DFT results

Calculations on Li3Cr2(CO3)2(PO4)2 [P1] with r2SCAN+U shifted to the HSE06 gap yield a calculated onset above band gap of 0.05 eV, an onset of direct absorption at 10 per μm of 0.95 eV, a direct absorption at 589 nm of 7.7 per μm and an efficiency of an ideal solar cell 0.5 μm thick by direct absorption of 26.3 %.
Calculations on monoclinic Pd$_{2}$Sc$_{3}$Y$_{2}$ [C2/m, No. 12] with DFT-r2SCAN yield a resistivity times mean free path along worst axis of 49.8 ×10⁻¹⁶ Ω m² and a spin polarisation of current of 5 %.